Q: What does r²SCAN+rVV10 give for K₂Tl₂HgBr₆ [No. 12]?
A: The electric field gradient (EFG) V_zz at potassium nuclei is 0.70 ×10²¹ V/m², the η of the EFG at K is 0.73, the absolute value of the nuclear quadrupole coupling constant of potassium is 1.02 MHz, the K NQR frequency ν_NQR (highest line) is 0.554 MHz, the electric field gradient (EFG) V_zz at thallium nuclei is 2.92 ×10²¹ V/m² and the η of the EFG at Tl is 0.74.

Q: What does r²SCAN+U give for LuV₂O₆ [No. 2]?
A: The average volume of lutetium atoms by Bader partitioning is 11.8 Å³, the average volume of vanadium atoms by Bader partitioning is 6.8 Å³ and the average volume of oxygen atoms by Bader partitioning is 13.3 Å³.